Cs1 F6 K1 Pb1 in P3m1 | TPSS | computed band gap: 4.21 eV
TeO3 in P6322 | WC | computed smallest direct gap: 0.488 eV
Cd1 Cs2 Hg1 Sb2 in P-6m2 | DFT (r2SCAN) | density: 5.570 g/cm³ | mean distance to the nearest neighbour: 3.240 Å | lattice constant a: 4.883 Å | lattice constant c: 11.87 Å | mean distance from the Cs site to its 12 nearest neighbours: 4.094 Å
Nb2 S8 Sn1 Ti1 in P-1, under uniaxial strain of -1.5% in the [001] direction | r2SCAN+D3(BJ) | longest distance from S to its first shell of neighbours: 2.561 Å | mean transverse strain: 0.280 %
ZrCdCu in P-6m2 | DFT (r2SCAN) | volume: 17.9 Å³/atom
Pt3 V1 in Pm-3m, under uniaxial strain of -3% in the [001] direction | DFT (r2SCAN) | density of states within about 0.2 eV of the Fermi level: 0.943 states/eV per atom | mean Fermi velocity: 2.909 10⁵ m/s | spin polarisation near the Fermi level: 61.63 % | largest spin moment on one atom: 1.726 μB | energy relative to the unstrained cell: 10.37 meV/atom | uniaxial stress, positive in tension: -7.210 GPa [experiment: unstrained Pt3 V1 (phase not stated): ordered moment = 1 μB (for V, 1.7 K, atomically ordered)]
Co2 Ir1 Nb1 in P4/mmm, (110) plane strained biaxially by +0.8% | N12 | density of states within about 0.2 eV of the Fermi level: 0.843 states/eV per atom | mean Fermi velocity: 3.123 10⁵ m/s | Drude plasma energy (mean over directions): 4.691 eV | resistivity times mean free path, ρλ (mean over directions): 9.638 10⁻¹⁶ Ω m² | energy relative to the unstrained cell: 2.162 meV/atom | mean in-plane stress, positive in tension: 4.077 GPa
As1 Ga4 P2 Sb1 in P3m1 | DFT (PBEsol) | volume: 22.7 Å³/atom
Mo1 Nb1 Ta1 W1 in Pmmm | DFT (PBEsol) | volume: 16.4 Å³/atom
ScCu4In in F-43m | WC | density of states within about 0.2 eV of the Fermi level: 0.114 states/eV per atom
Bi1 Pb2 Sb1 Se5 in Cm | HISS | computed smallest direct gap: 1.224 eV | hole mass (harmonic mean over directions): 0.288 m_e
Bi1 Ta1 Zn1 in I4/mmm | PET-OMat-S (machine-learned potential) (remark: without LO-TO splitting) | highest zone-center phonon: 169 cm-1
Al1 B1 N2 in P-4m2, under an applied pressure of 6 GPa | PET-OMAD-S (machine-learned potential) | volume: 7.8 Å³/atom
Al4 Ga1 N5 in Immm | DFT (PBEsol) | lowest optical phonon at the zone centre (negative if imaginary): 168.5 cm⁻¹ | mean electronic relative permittivity: 5.647 | long-wavelength refractive index (mean over directions): 2.376
Bi4 Ge1 Sn1 Zn2 in I-4 | SevenNet-l3i5 (machine-learned potential) | lowest optical phonon at the zone centre (negative if imaginary): 17.30 cm⁻¹
Cd1 Mg1 S1 Se1 in P3m1, under an applied pressure of 3 GPa | DFT-LDA | volume: 23.4 Å³/atom